First-principles data

zinc-blende GaAs (F-43m), P on Ga's site, charge +2, atom: As with 1 P at 2.38 Å and 3 Ga at 2.53 Å, 2.4 Å from the defect by HSE06 ΔSCF on r2SCAN geometries (remark: such values missed their lab check; one k-point can split like atoms by about 0.3 eV) => core-level As 3d binding-energy shift (relative to the perfect crystal) 1.21 eV
silicon (Si), As–As complex (AsSi–AsSi), charge 0, atom: As with 3 Si at 2.40 Å, part of the defect by r2SCAN ΔSCF (remark: such values missed their lab check; one k-point can split like atoms by about 0.3 eV) => core-level As 3d binding-energy shift (relative to As on Si's site at charge +1) -1.26 eV, initial-state part of the As 3d shift (relative to As on Si's site at charge +1) -1.30 eV, final-state (screening) part of the As 3d shift (relative to As on Si's site at charge +1) 0.04 eV